First-principles data

* ScAlGe [Cmcm]: PBEsol density of states within about 0.2 eV of the Fermi energy 0.308 states/eV per atom
* CaAgCuSi2 [I-4m2]: PET-OMat-S (machine-learned potential) (remark: without LO-TO splitting) highest phonon wavenumber at q = 0 (without LO–TO splitting) 426 cm^-1
* Sr2Ca6SiGe3 [Pm]: HSE06 ρ_calc 3.102 g/cc, nearest-neighbor distance averaged over all atoms 3.073 angstrom, unit-cell edge length a 7.934 angstrom, unit-cell edge length b 4.902 angstrom, unit-cell edge length c 9.107 angstrom, conventional-cell β 89.99 degrees
* Au2GaSb (110) surface [I-42d], 6.4 Å slab: r2SCAN (remark: doubtful: the cell's symmetry or starting geometry may have kept it from a lower structure) WF 4.68 eV